When Pd10CdGaAs2 [Pmmm] (+1% biaxial strain in the (100) plane, other dimensions held) is calculated with DFT-PBEsol, the DOS near EF (about ±0.4 eV) is 0.340 states/eV per atom, the E_strain is 3.364 meV atom⁻¹ and the avg. in-plane stress (+ = tension) is 3.521 GPa.